## TeS2 (tellurium disulfide) in C2, monoclinic
r²SCAN+SOC results
undoped Seebeck coefficient with scattering by density of states (600 K): 159 μV/K
undoped Seebeck coefficient with scattering by density of states (900 K): 169 μV/K

## Sr2Sb2O2Se3 in C2/m, monoclinic
HSE06+SOC results
undoped Seebeck coefficient with scattering by density of states (600 K): 353 μV/K
undoped Seebeck coefficient with scattering by density of states (900 K): 290 μV/K

## ScSiTe3 in P-31m, trigonal
r²SCAN+SOC results
remark: The undoped crystal's own electrons and holes change the coefficient by 10 μV/K or more up to 10¹⁸ per cm³ at 600 K and up to 10¹⁹ at 900 K, and the second set's often at heavier doping and lower temperature too. Those values hang on the gap, and on giving electrons and holes the same relaxation time. r2SCAN usually makes a gap too narrow. HSE06 gives these bands a gap of 0.97 eV
undoped Seebeck coefficient with scattering by density of states (300 K): 780 μV/K
undoped Seebeck coefficient with scattering by density of states (600 K): 387 μV/K
undoped Seebeck coefficient with scattering by density of states (900 K): 241 μV/K

## 2H-MoSe2 in P63/mmc
r²SCAN+SOC results
remark: The undoped crystal's own electrons and holes change the coefficient by 10 μV/K or more up to 10¹⁸ per cm³ at 900 K, and the second set's often at heavier doping and lower temperature too. Those values hang on the gap, and on giving electrons and holes the same relaxation time. r2SCAN usually makes a gap too narrow. HSE06 gives these bands a gap of 1.46 eV
undoped Seebeck coefficient with scattering by density of states (600 K): 650 μV/K
undoped Seebeck coefficient with scattering by density of states (900 K): 469 μV/K